First-principles data

[hybrid DFT (HSE06)] GeMg2O8Sn2 [C2, No. 5]: density = 5.312 g/cm³, mean distance to the nearest neighbour = 1.966 Å, lattice constant a = 10.07 Å, lattice constant b = 5.931 Å, lattice constant c = 5.218 Å, β of the conventional cell = 102.5 °
[DFT (r2SCAN)] AgGe4Pd3Pt8 [Cm, No. 8]: density = 15.33 g/cm³, mean distance to the nearest neighbour = 2.477 Å, lattice constant a = 7.997 Å, lattice constant b = 7.909 Å, lattice constant c = 7.806 Å, β of the conventional cell = 91.53 °
[DFT-PBEsol] CrPd2V5 [P-4m2, No. 115]: density = 8.148 g/cm³, mean distance to the nearest neighbour = 2.430 Å, lattice constant a = 4.734 Å, lattice constant c = 4.726 Å, mean distance from V to its 14 nearest neighbours = 2.750 Å, mean distance from Cr to its 14 nearest neighbours = 2.747 Å
[hybrid DFT (HSE06)] ScInLa2Se6 [Pm]: density = 5.380 g/cm³, mean distance to the nearest neighbour = 2.718 Å, lattice constant a = 6.190 Å, lattice constant b = 4.309 Å, lattice constant c = 10.55 Å, β of the conventional cell = 90.69 °